| Formula | Symmetry | System | Method | Remark | Result | expt. |
|---|---|---|---|---|---|---|
| VTiSi2 | Immm | - | PET-OMat-S (machine-learned potential) | - | minimum optical phonon frequency ω_min at the Γ point (imaginary modes negative) 81.34 cm-1 | - |
| Cr2CuS4 | I41/amd | V_Cr[0] center, 28-atom cell | DFT-PBEsol | - | average DOS within approximately ±0.4 eV of the Fermi level 0.489 states/eV per atom; spin polarization around the Fermi energy 67.94 %; total spin magnetic moment of the cell 14.56 Bohr magnetons; highest spin moment of any atom 2.716 Bohr magnetons | - |
| Ga2InAlO6 | R3 | - | WC | doubtful: it includes the strain energy of another functional's geometry | heat of formation -2.08 eV atom⁻¹ | - |
| AlScYN3(11-20) surface | P3m1 | 4.8 Å film | DFT (r2SCAN) | - | electron affinity χ 2.56 eV | - |
| Bi2OS2 | P4/nmm | - | MACE-MPA-0+D3(BJ) (machine-learned potential) | - | volume per atom 21.5 A^3/atom | - |
| NbZrHf2N4 | Cmmm | V_N[0] center (next to 4 Hf, 1 Nb and 1 Zr), 32-atom cell, from the pure elements | DFT-PBEsol | - | formation enthalpy 3.11 eV | - |
| PtSnSe4 | C2/m | - | r2SCAN+SOC | - | average DOS within approximately ±0.2 eV of the Fermi level 0.074 states/eV per atom | - |
| B3 BeTe | - | Bi_Te center, 1 in 16 | DFT-PBEsol | doubtful | ΔE_sub 2.20 eV | - |
| zinc-blende FeN(110) surface | F-43m | 22.1 Å film | DFT (r2SCAN) | doubtful | average DOS within approximately ±0.2 eV of the Fermi level 0.559 states/eV per atom | - |
| Ni3ZnO4 | R-3m | V_O[0] center (next to 4 Ni and 2 Zn), 32-atom cell, from the pure elements | DFT-PBEsol | - | formation enthalpy 2.85 eV | - |
| rock-salt ZnO | Fm-3m | - | DFT (LDA) | - | theoretical bandgap energy 0.72 eV | ZnO (hexagonal, P63mc): band gap 3.3 eV |
| WHfO5 | Pmm2 | - | SCAN | doubtful: it includes the strain energy of another functional's geometry | heat of formation -2.79 eV atom⁻¹ | - |